| Compound | Space group | Case | Theory | Remark | Result |
|---|---|---|---|---|---|
| Sc6ReO12 | R-3 | temperature: 300 | HSE06 | without scattering by spins | lattice thermal conductivity in its best direction at 300 K by the Boltzmann equation in HSE06 5.22 W/(m K); mean lattice thermal conductivity with one isotope of each element at 300 K by the Boltzmann equation in HSE06 4.35 W/(m K); lattice thermal conductivity along a at 300 K by the Boltzmann equation in HSE06 3.92 W/(m K); lattice thermal conductivity along b at 300 K by the Boltzmann equation in HSE06 3.92 W/(m K); lattice thermal conductivity along c at 300 K by the Boltzmann equation in HSE06 5.22 W/(m K) |
| CaFe2O4-type strontium yttrium oxide | - | - | HSE06 | - | lattice thermal conductivity in its best direction at 300 K by the Boltzmann equation in HSE06 6.68 W/(m K) |